First-principles data

| Formula | Symmetry | Method | Photon energy at which the direct absorption coefficient reaches 1 μm⁻¹ [eV] | Calculated absorption onset relative to the band gap [eV] | Photon energy at which the direct absorption coefficient reaches 10 μm⁻¹ [eV] | α at 589 nm (direct transitions only) [per μm] | Theoretical maximum power conversion efficiency of a 0.5 μm thick solar cell from direct absorption [%] |
|---|---|---|---|---|---|---|---|
| Bi2O3 | Pbcn | r²SCAN shifted to the HSE06 gap | 3.31 | 0.34 | 4.01 | 0.00 | 2.0 |